At the PBEsol+DMFT level, the (0 0 1) facet of CoCaF4 [I41/a] (thickness t = 10.9 Å) shows a calculated band gap of 6.59 eV.